Calculations on supported Sb_3 cluster on bare β-phase Si3N4(0001) (most stable structure that is 3D or stands on the surface) with r²SCAN+rVV10 (remark: the surface is metastable, as it has a lower form) yield a shortest Sb-Sb distance within the cluster of 2.79 Å, a shortest distance to a surface N atom of 2.07 Å, a net Bader charge on the cluster of 0.69 e, a net Hirshfeld spin moment on the cluster of 0.9 μB and an adhesion energy against the free cluster frozen in this shape (positive if bound) of 3.87 eV.
Calculations on Sb_3 cluster on the hydroxylated (-111) surface of monoclinic HfO2 with 2.3 nm⁻² terminal OH and 2.3 nm⁻² bridging OH (most stable structure that is 3D or stands on the surface) with r²SCAN+rVV10 yield a shortest Sb-Sb distance within the cluster of 2.75 Å, a shortest distance to a surface O atom of 2.15 Å, a net Bader charge on the cluster of 0.10 e, a net Hirshfeld spin moment on the cluster of 0.9 μB and an adhesion energy against the free cluster frozen in this shape (positive if bound) of 1.40 eV.